tetragonal Ni3Zr2Hf (P4/mmm, no. 123) by r²SCAN => volume per atom 16 Å³/atom
tetragonal AlOsMn (P4/nmm, no. 129), -1% axial strain in the [100] direction by PET-OMat-S (machine-learned potential) (remark: without LO-TO splitting) => ω_max(Γ) 362 cm^-1
tetragonal In5AgS8 (P-42m, no. 111) by r²SCAN => D_calc 4.298 g/cm^3, average nearest-neighbor distance 2.461 Å, cell parameter a 5.605 Å, lattice parameter c 11.54 Å, ⟨dNN⟩ (S site, 3-fold coordination) 2.499 Å; vs expt.: Ag0.5In2.5S4 (alloy, spinel, Fd-3m): density = 4.92 g/cm³ (X-ray density)
Zr2SSe2Te (P3m1) by rVV10 => electronic DOS in a window of about ±0.2 eV centered on the Fermi energy 0.209 states/eV per atom, G_Hill 17.34 GPa, E_Hill 44.34 GPa, elastic constant C11 94.48 GPa, elastic constant C12 24.11 GPa, elastic constant C13 12.39 GPa
orthorhombic RuV5 (Cmmm, no. 65) by HISS+SOC => computed bandgap energy 0.0 eV
rhombohedral LaCsSeTe (R3m, no. 160) by r2SCAN+D3(BJ)-ATM+SOC => average electron effective mass 0.56 m_e
Zn4SeS3F4 (P1) by r²SCAN => average bond length from S to its 3 closest atoms 2.258 Å
tetragonal AgPt2Sc (P4/mmm, no. 123) by PBEsol+SOC => ΔHf -0.7 eV/atom
trigonal MoWTa2P4 (P3m1, no. 156) by PBEsol => incompressibility 230 GPa
rhombohedral InNa2KCl6 (R-3, no. 148) by HSE06 => computed bandgap energy 5.2 eV
half-Heusler PdZrGe by HSE06 => computed bandgap energy 0.9 eV
cubic SnZrRaBaO6 (F-43m, no. 216) by LAK => Ra2ZrSnO6–Ba2ZrSnO6 mixing energy (Fm-3m endmembers as reference) 1.792 meV/atom